Formula & Case & Method & Remark & ¹⁷O quadrupole coupling constant (C_Q) [MHz] \\
\hline
amorphous In-Ga-Zn oxide (In:Ga:Zn = 5:1:6) & O atom (bonded to 3 In; 3.65 Å from the defect) at interstitial H (charge +1; as a hydroxyl; nearest metals In at 2.6 Å, Zn at 2.7 Å, In at 2.8 Å, In at 2.8 Å and Ga at 2.9 Å) & HSE06 on r²SCAN geometries & such values missed their lab check; a learned potential made the glass & 5.36 \\
amorphous Ga-Zn oxide (Ga:Zn = 5:1) & O atom (bonded to 3 Ga; 3.18 Å from the defect) at an O vacancy (charge +2; the missing O was bonded to 3 Ga; nearest metals Ga at 1.9 Å, Ga at 2.2 Å, Ga at 2.3 Å, Ga at 3.0 Å and Ga at 3.5 Å) & HSE06 on r²SCAN geometries & such values missed their lab check; a learned potential made the glass & 6.49 \\
non-crystalline In–Ga–Zn oxide with [In]:[Ga]:[Zn] = 1:1:2 & O atom (bonded to 1 Ga and 2 Zn; 3.80 Å from the defect) at interstitial H (charge +1; as a hydroxyl; nearest metals In at 2.7 Å, In at 2.8 Å, Zn at 2.9 Å, Zn at 2.9 Å and Ga at 3.1 Å) & HSE06 on r²SCAN geometries & such values missed their lab check; a learned potential made the glass & 3.04 \\
non-crystalline In–Ga–Zn oxide with [In]:[Ga]:[Zn] = 2:3:1 & O atom (bonded to 1 In and 2 Ga; 3.58 Å from the defect) at interstitial H (charge -1; as a hydroxyl; nearest metals Ga at 2.4 Å, Ga at 2.5 Å, In at 2.6 Å, Ga at 2.7 Å and In at 2.9 Å) & HSE06 on r²SCAN geometries & such values missed their lab check; a learned potential made the glass; it may ionize in a larger cell; metals trap two of the electrons, and in HSE06 such forms are almost never as stable as charge +1 & 4.58 \\